CuAl<sub>2</sub>S<sub>4</sub>, Zn<sub>Al</sub> center (4-fold site) in a sheet, 1 in 8; DFT (PBEsol); density of states within about 0.4 eV of the Fermi energy: 0.353 states/eV per atom
TaTi3Si4 (Pmmm), Hf substituting for Ti (site 2 of 3), 8.33% Hf; DFT (PBE); density of states within about 0.4 eV of the Fermi energy: 0.602 states/eV per atom